formula; symmetry; case; method; remark; substitutional energy [eV]
cubic Laves phase TaCo2; -; Co-site Ru, 1 in 16; DFT-PBEsol; -; 0.34
La3Se4; I-43d; Ba substituting for La, 1 in 12; N12; -; 0.14
Y2LuScO6; No. 187; O-site N (next to 3 Lu), 1 in 18; DFT (r2SCAN); -; 5.35
Sr2Zn4AlSn3; No. 115; Sr-site La, 1 in 8; hybrid DFT (HSE06); -; -0.55
KInP2S7; C2; Ge substituting for P, 1 in 6; DFT-PBEsol; -; 0.88
Zr3AlS; No. 63; Zr-site Pb (15-fold site), 1 in 18; MACE-MPA-0 (machine-learned potential); doubtful: it relaxed to a cell whose proportions differ from the given one's by over 8%; 2.29
ScAgGa; No. 194; Sc-site Ta, 1 in 12; DFT (r2SCAN); -; 1.57
SrPtAgGa2; No. 67; Ag-site Au, 1 in 6; DFT (LDA); doubtful: it includes the strain energy of another functional's geometry; -0.67